crystal  space group  case  functional  nearest-neighbor distance averaged over all atoms [Å]  film thickness measured between the outermost atomic centers [Å]  minimum interatomic distance [Å]
Ta5Mo2(001) surface  C2/m, #12  14.3 Å thin film  r2SCAN  2.703  13.04  2.580